PET-OMAD-S (machine-learned potential) predicts that trigonal In6N4PAs [P3m1] has a volume of 19 Å³ per atom.
r2SCAN predicts that cubic KMnCl3 [Pm-3m] (at 2 gigapascals) has a volume of 24 Å³ per atom.